Simulation summary

Within transition-state theory on r2SCAN+rVV10, bis(ethylcyclopentadienyl)ruthenium adsorbed on a full inhibitor layer of phenol (bound by phenol → C6H5O* + ½ H2; 2.5 per nm²) on clean Ru(0001) (surface cell area 1.57 nm²) (remark: not checked against measurements; with estimated vibrations) is found to have an Arrhenius activation energy for molecular desorption (250 °C) of 0.84 eV, a lg(A/s⁻¹) for desorption of the undissociated molecule, T = 250 °C of 18.2, a log10 of the rate coefficient for molecular desorption in s⁻¹ at 150 °C of 8.2, a log10 of the rate coefficient for molecular desorption in s⁻¹ at 250 °C of 10.1 and a log10 of the rate coefficient for molecular desorption in s⁻¹ at 350 °C of 11.4.